Simulation summary

LAK on r2SCAN geometries run on amorphous InGaZnO4 with a low mass density of 5.53 g cm⁻³, O atom (bonded to 1 In and 2 Ga at 1.83 to 2.25 Å), defect-free, quenched sample 5 (remark: such values missed their lab check; a learned potential made the glass) finished: ¹⁷O quadrupole coupling constant (C_Q) = 4.60 MHz